Calculated properties

Ir(111) surface with a 1/4 ML (2×2) oxygen overlayer in fcc hollow sites, surface Ir atom (bonded to O and 9 Ir, and to O of the adsorbate; 1.1 Å below the adsorbate-free surface's top heavy atom; one of 2 alike) beside intact adsorbed O2, coverage 0.98 × 10¹⁴ cm⁻²; r²SCAN on r²SCAN+rVV10 geometries; ground-state Bader charge of Ir 0.41 e; final-state Bader charge of Ir, including the core-hole charge 0.23 e